| Crystal | Symmetry | System | Functional | Result |
|---|---|---|---|---|
| SiC | P6₃mc | interstitial nitrogen at the basal 90° Shockley partial with an silicon core, 4H polytype, Burgers vector 1/3⟨1-100⟩, line along ⟨11-20⟩, glide plane (0001), core structure: glide set, with the single-period reconstruction, one defect per 12.3 Å of line | DFT-r2SCAN | d_NN(N), bulk, q = 0 1.38 Å; Lowdin charge of N, bulk defect in charge state 0 -0.73 e; m_Hirshfeld(N) in the bulk, q = 0 0.10 μB; bulk defect relaxation volume (q = 0) 11.5 Å3 |
| ZnSe | F4̄3m | N_Se substitutional defect at a 30° Shockley partial with Zn core, Burgers vector 1/6⟨112⟩, line along ⟨110⟩, glide plane (111), core structure: glide set, unreconstructed, one defect per 16.0 Å of line | DFT-r2SCAN | d_NN(N), bulk, q = -1 1.96 Å; Lowdin charge of N, bulk defect in charge state -1 -1.61 e |